Computed values

| Formula | Case | Functional | Remark | Result |
|---|---|---|---|---|
| amorphous GaZnO_x (Ga/Zn = 2/1) | O atom (bonded to 2 Ga and 2 Zn; 3.06 Å from the defect) at interstitial H (charge -1; as H on metal; nearest metals Zn at 1.6 Å, Zn at 1.7 Å, Zn at 2.8 Å, Ga at 3.0 Å and Zn at 3.1 Å) | HSE06 on r²SCAN geometries | such values missed their lab check; a learned potential made the glass; usually not the lowest form at this charge | ¹⁷O NMR quadrupolar coupling parameter C_Q -1.60 MHz |
| a-InGaZnO4 (cooling rate 3 K/ps) | O atom (bonded to 1 In and 3 Zn; 3.33 Å from the defect) at interstitial H (charge -1; as H on metal; nearest metals Ga at 1.8 Å, In at 1.9 Å, Ga at 2.6 Å, In at 2.8 Å and Zn at 3.5 Å) | LAK on r²SCAN geometries | such values missed their lab check; a learned potential made the glass; usually not the lowest form at this charge; includes a lasting rearrangement of the glass | ¹⁷O NMR quadrupolar coupling parameter C_Q -3.22 MHz |
| amorphous InZnO_x (In/Zn = 5/1) | O atom (bonded to 2 In and 1 Zn; 3.86 Å from the defect) at interstitial H (charge -1; as a hydroxyl; nearest metals In at 2.4 Å, In at 2.7 Å, In at 2.8 Å, In at 2.8 Å and Zn at 3.2 Å) | HSE06 on r²SCAN geometries | such values missed their lab check; a learned potential made the glass; it may ionize in a larger cell; metals trap two of the electrons, and in HSE06 such forms are almost never as stable as charge +1; includes a lasting rearrangement of the glass | ¹⁷O NMR quadrupolar coupling parameter C_Q 2.49 MHz |
| amorphous InZnO_x (In/Zn = 1/2) | O atom (bonded to 2 In and 2 Zn; 2.44 Å from the defect) at an O vacancy holding one H (charge +1; as H on metal; the missing O was bonded to 2 In and 2 Zn; nearest metals Zn at 1.9 Å, In at 2.0 Å, Zn at 2.3 Å, In at 2.4 Å and Zn at 3.3 Å) | LAK on r²SCAN geometries | such values missed their lab check; a learned potential made the glass | ¹⁷O NMR quadrupolar coupling parameter C_Q -1.54 MHz |
| amorphous In-Zn oxide (In:Zn = 1:5) | O atom (bonded to 4 Zn; 3.05 Å from the defect) at an O vacancy holding one H (charge -1; as H on metal; the missing O was bonded to 1 In and 3 Zn; nearest metals Zn at 1.9 Å, Zn at 2.0 Å, Zn at 2.1 Å, In at 2.6 Å and Zn at 3.1 Å) | r2SCAN | such values missed their lab check; a learned potential made the glass; metals trap two of the electrons, and in HSE06 such forms are almost never as stable as charge +1 | ¹⁷O NMR quadrupolar coupling parameter C_Q -1.81 MHz; asymmetry parameter η of the electric field gradient tensor 0.63 |
| Ga2O3 with an amorphous structure | O atom (bonded to 2 Ga; to 3 Ga without the defect; 2.53 Å from the defect) at an O vacancy (charge +2; the missing O was bonded to 3 Ga; nearest metals Ga at 2.4 Å, Ga at 2.5 Å, Ga at 2.7 Å, Ga at 3.1 Å and Ga at 3.7 Å) | r2SCAN | such values missed their lab check; a learned potential made the glass; includes a lasting rearrangement of the glass | ¹⁷O NMR quadrupolar coupling parameter C_Q 4.90 MHz; asymmetry parameter η of the electric field gradient tensor 0.65 |
| amorphous mixed oxide of indium, gallium and zinc in the atomic proportions 1:3:6 | O atom (bonded to 2 Ga and 1 Zn; 3.35 Å from the defect) at an O vacancy holding one H (charge -1; as H on metal; the missing O was bonded to 1 Ga and 3 Zn; nearest metals Zn at 1.5 Å, Ga at 1.7 Å, Zn at 2.0 Å, Zn at 2.3 Å and Ga at 3.5 Å) | LAK on r²SCAN geometries | such values missed their lab check; a learned potential made the glass; metals trap two of the electrons, and in HSE06 such forms are almost never as stable as charge +1 | ¹⁷O NMR quadrupolar coupling parameter C_Q 5.29 MHz |
| amorphous mixed oxide of indium, gallium and zinc in the atomic proportions 3:2:1 | O atom (bonded to 4 In; 2.51 Å from the defect) at interstitial H (charge -1; as H on metal; nearest metals In at 1.9 Å, In at 2.2 Å, In at 2.7 Å, In at 2.8 Å and Ga at 2.9 Å) | LAK on r²SCAN geometries | such values missed their lab check; a learned potential made the glass; usually not the lowest form at this charge | ¹⁷O NMR quadrupolar coupling parameter C_Q 2.51 MHz |
| amorphous Ga-Zn oxide (Ga:Zn = 5:1) | O atom (bonded to 3 Ga; 2.57 Å from the defect) at interstitial H (charge -1; as H on metal; nearest metals Ga at 1.5 Å, Ga at 2.5 Å, Ga at 2.8 Å, Ga at 2.9 Å and Ga at 2.9 Å) | HSE06 on r²SCAN geometries | such values missed their lab check; a learned potential made the glass; usually not the lowest form at this charge; includes a lasting rearrangement of the glass | ¹⁷O NMR quadrupolar coupling parameter C_Q 6.10 MHz |
| amorphous InGaO_x (In/Ga = 1/2) | O atom (bonded to 1 In and 2 Ga; 3.42 Å from the defect) at an O vacancy (charge 0; the missing O was bonded to 1 In and 2 Ga; nearest metals In at 1.6 Å, Ga at 1.7 Å, Ga at 2.4 Å, Ga at 3.2 Å and Ga at 3.7 Å) | HSE06 on r²SCAN geometries | such values missed their lab check; a learned potential made the glass | ¹⁷O NMR quadrupolar coupling parameter C_Q 4.88 MHz |
| amorphous InGaO_x (In/Ga = 1/5) | O atom (bonded to 1 In and 2 Ga; 2.67 Å from the defect) at interstitial H (charge +1; as a hydroxyl; nearest metals Ga at 2.2 Å, Ga at 2.5 Å, In at 2.6 Å, Ga at 2.8 Å and Ga at 3.0 Å) | r2SCAN | such values missed their lab check; a learned potential made the glass | ¹⁷O NMR quadrupolar coupling parameter C_Q 4.46 MHz; asymmetry parameter η of the electric field gradient tensor 0.55 |
| amorphous Ga-Zn oxide (Ga:Zn = 1:5) | O atom (bonded to 2 Ga and 2 Zn; 2.94 Å from the defect) at interstitial H (charge +1; as a hydroxyl; nearest metals Zn at 2.5 Å, Zn at 2.5 Å, Ga at 2.7 Å, Zn at 2.9 Å and Zn at 3.3 Å) | LAK on r²SCAN geometries | such values missed their lab check; a learned potential made the glass; the sign means little, as η is near 1 | ¹⁷O NMR quadrupolar coupling parameter C_Q 2.61 MHz |
| amorphous GaZnO_x (Ga/Zn = 1/2) | O atom (bonded to 2 Ga and 1 Zn at 1.82 to 1.95 Å), pristine structure from quench run 6 | r²SCAN with semicore states | such values missed their lab check; a learned potential made the glass | ¹⁷O NMR quadrupolar coupling parameter C_Q 4.89 MHz |
| amorphous mixed oxide of indium, gallium and zinc in the atomic proportions 1:3:2 | O atom (bonded to 2 Ga and 1 Zn; 3.71 Å from the defect) at an O vacancy (charge +2; the missing O was bonded to 3 Ga and 1 Zn; nearest metals Ga at 2.1 Å, Ga at 2.3 Å, Ga at 2.3 Å, Zn at 2.4 Å and Ga at 3.0 Å) | LAK on r²SCAN geometries | such values missed their lab check; a learned potential made the glass | ¹⁷O NMR quadrupolar coupling parameter C_Q 5.44 MHz |
| amorphous InGaO_x (In/Ga = 2/1) | O atom (bonded to 2 In and 1 Ga; 2.79 Å from the defect) at an O vacancy holding one H (charge +1; as H on metal; the missing O was bonded to 4 In; nearest metals In at 2.1 Å, In at 2.1 Å, In at 2.4 Å, In at 2.5 Å and Ga at 3.4 Å) | LAK on r²SCAN geometries | such values missed their lab check; a learned potential made the glass | ¹⁷O NMR quadrupolar coupling parameter C_Q 4.54 MHz |
| amorphous InZnO_x (In/Zn = 2/1) | O atom (bonded to 4 In; 3.93 Å from the defect) at an O vacancy (charge +2; the missing O was bonded to 3 In; nearest metals In at 1.9 Å, In at 2.2 Å, In at 2.5 Å, In at 3.0 Å and In at 3.2 Å) | LAK on r²SCAN geometries | such values missed their lab check; a learned potential made the glass | ¹⁷O NMR quadrupolar coupling parameter C_Q 2.26 MHz |